| formula | symmetry | case | theory | result |
|---|---|---|---|---|
| InGaZnO4 | R3m | (10-10)-plane biaxial strain: +1% | PET-OMAD-S+D3(BJ) (machine-learned potential) | V/N 11.6 Å³/atom |
| Y3Co2Zn | P4/mmm | - | HISS | V/N 21.8 Å³/atom |
| Cs3RbLi2P2 | Pm | uniaxial strain ∥ [100]: -3% | r2SCAN | static dielectric constant ε_0 14.1 |
| InGa3TeSe2S | Cm | - | HSE06+D3(BJ) | bulk modulus K 34 GPa |